Formula	Space group	Method	Magnetic moment [μB/atom]
Ca$_{2}$ZnO$_{3}$	Cmc2$_{1}$, no. 36	r2SCAN	0.00
SiOS$_{3}$	P1, no. 1	r2SCAN+rVV10	0.00
CoPt3Sn4	Cmce	r2SCAN	0.00
AlTi$_{4}$N$_{4}$	P6$_{3}$/mmc, no. 194	r2SCAN	0.00
BeF$_{2}$	Cmcm, no. 63	r2SCAN+rVV10	0.00
Si3N4	P6/m	r2SCAN	0.00
Zr$_{2}$O$_{3}$	P4$_{2}$/nmc, no. 137	r2SCAN	0.00
CsCl-type HfOs	-	r2SCAN	0.00
hessite (Ag$_{2}$Te)	-	r2SCAN	0.00
Cs$_{2}$Ti$_{2}$O$_{5}$	C2/m, no. 12	r2SCAN+U+rVV10	0.00
CuBeAlSiPN$_{5}$	C222$_{1}$, no. 20	r2SCAN	0.00
HfMoC$_{2}$	P6$_{3}$/mmc, no. 194	r2SCAN	0.00
K$_{3}$MoO$_{5}$	P4/nmm, no. 129	HSE06	0.00
BaLa$_{5}$ZnS$_{5}$	P4/nmm, no. 129	r2SCAN	0.00
Bi2Ni5Co4S8	C2/m	r2SCAN+rVV10	0.29
Y$_{8}$Rh$_{3}$Pd$_{21}$	P-6m2, no. 187	r2SCAN	0.00